Computed values

compound & symmetry & functional & remark & top optical phonon [cm⁻¹] \\
\hline
PtCuSbS2 & Cmc21 & PBEsol & without LO-TO splitting & 341 \\